aqueous [TiF3(H2O)3] complex, geometry: octahedral, multiplicity: 2; ωB97M-V/SMD//B3LYP-D4 with no outer waters; minimum Ti–F Wiberg bond order: 0.56; WBI_max(Ti–F): 0.63; minimum Ti–water Wiberg bond order: 0.22; largest Ti–O(water) Wiberg bond index: 0.30